Calculated properties

r2SCAN meta-GGA predicts that hexagonal Zr$_{2}$Fe$_{3}$Sn (space group P6$_{3}$/mmc, No. 194) has an imaginary part of the interband dielectric function at 3 eV of 14 and an imaginary part of the interband dielectric function at 5 eV of 9.2.

r²SCAN+rVV10 predicts that monoclinic Y$_{4}$SnAsSe$_{2}$ (space group P2/m, No. 10) has an elastic stiffness C11 of 131 GPa, an elastic stiffness C12 of 38.0 GPa, an elastic stiffness C13 of 49.4 GPa, an elastic stiffness C22 of 130 GPa, an elastic stiffness C23 of 52.7 GPa and an elastic stiffness C33 of 121 GPa.

r2SCAN meta-GGA predicts that tetragonal LaGdIn$_{6}$ (space group P4/mmm, No. 123) has an average Bader volume of La of 23.6 Å^3, an average Bader volume of Gd of 19.8 Å^3 and an average Bader volume of In of 27.4 Å^3.

r2SCAN meta-GGA predicts that Fe (space group P63/mmc) has a reflectance dip wavelength of 530 nm and a reflectance at the dip of 53 %.

r2SCAN meta-GGA gives Ni5RhCu2 (space group Immm) a formation energy per atom of 0.05 eV/atom.

r²SCAN+SOC predicts that monoclinic Pb$_{8}$O$_{5}$(AsO$_{4}$)$_{2}$ (space group C2/m, No. 12) has a r2SCAN band gap with spin-orbit coupling of 2.46 eV.

r²SCAN+rVV10 gives FrCl4 (space group P1) an average Fr Bader charge of 0.90 e and an average Cl Bader charge of -0.23 e.

r2SCAN meta-GGA predicts that hexagonal Sc$_{3}$Pt$_{2}$Au$_{3}$ (space group P$\bar{6}$2m, No. 189) has a shear modulus of 46.0 GPa, an E-modulus of 123 GPa, a Poisson ratio of 0.34, a density of 12.5 g/cc, a bulk modulus under hydrostatic loading of 125 GPa and a universal anisotropy of 0.20.

r2SCAN meta-GGA predicts that tetragonal MoNi$_{14}$Ga (space group P4/mmm, No. 123) has a modulus of the gallium nuclear quadrupole coupling e²Qq/h of 1.26 MHz and a Ga NQR frequency ν$_{NQR}$ (highest line) of 0.632 MHz.

HSE06 hybrid DFT gives tetragonal Au$_{6}$GaBi (space group P4/mmm, No. 123) a calculated band gap of 0.00 eV.

r²SCAN shifted to the HSE06 gap+SOC gives Pb3Pa2Se8 (space group C2/m) a zero-frequency electronic refractive index of 2.96, an ion-clamped dielectric constant of 8.75, a 589 nm refractive index of 3.51, a long-wavelength Δn of 0.548, a double refraction for 589 nm light of 0.916 and a lowest photon energy with direct absorption coefficient α$_{dir}$ ≥ 1 μm⁻¹ of 1.78 eV.

r²SCAN+rVV10 predicts that Rb₂Pt₃USe₆ (space group Fmmm) has a m$_{e}$* of 2.00 m0.